When the (001) face of GaCd$_2$AgS$_4$ (I$\bar{4}$2m, No. 121) (half a layer of Cd termination above 2 S) is calculated with DFT (r2SCAN), the γ$_{surf}$ is 0.57 J/m^2.
When the (001) surface of Y4ZrN5 (I4/m) (ending in Y4ZrN5 over Y4ZrN5) is calculated with DFT (r2SCAN), the γ$_{surf}$ is 1.18 J/m^2.
When the (001) face of W$_2$CuNdO$_8$ (P$\bar{1}$, No. 2) (half a layer of Cu termination above O) is calculated with DFT (r2SCAN), the γ$_{surf}$ is 0.61 J/m^2.
We ran DFT (r2SCAN) on the (100) face of NiTmB$_4$ (Pbam, No. 55) (B termination above TmNiB$_2$, B, B and TmNiB) and found that its γ$_{surf}$ is 3.02 J/m^2.
When the (100) surface of Ca2CuFeO3S (P4/nmm) (ending in Ca2CuFeO3S over Ca2CuFeO3S) is calculated with DFT (r2SCAN), the γ$_{surf}$ is 0.95 J/m^2.
We ran DFT (r2SCAN) on the (001) surface of YMnSi (P4/nmm) (ending in Y over Si) and found that its γ$_{surf}$ is 1.06 J/m^2.
We ran r²SCAN+rVV10 on the (010) face of TcSbO$_2$F$_8$ (P2$_1$/c, No. 14) (half a layer of O$_2$F$_2$ termination above Tc, 2 F, F, 2 F, SbOF$_2$, SbOF$_2$, 2 F, F, 2 F, Tc, O$_2$F$_2$ and Tc) and found that its γ$_{surf}$ is 0.26 J/m^2.
We ran DFT (r2SCAN) on the (010) face of AgAsS (Pnma, No. 62) (AgAsS termination above AgAsS) and found that its γ$_{surf}$ is 0.40 J/m^2.
We ran DFT (r2SCAN) on the (001) face of TiGeSb (P4/nmm, No. 129) (Sb termination above Ti) and found that its γ$_{surf}$ is 0.89 J/m^2.
When the (110) surface of PtGa (P213) (ending in Ga over PtGa) is calculated with DFT (r2SCAN), the γ$_{surf}$ is 1.31 J/m^2.
When the (111) face of MnNaK$_2$O$_4$ (Fddd, No. 70) (O termination above K and MnO) is calculated with r²SCAN+U, the γ$_{surf}$ is 0.56 J/m^2.
When the (10$\bar{1}$2) face of MgCN$_2$ (P6$_3$/mmc, No. 194) (N termination above C) is calculated with DFT (r2SCAN), the γ$_{surf}$ is 0.95 J/m^2.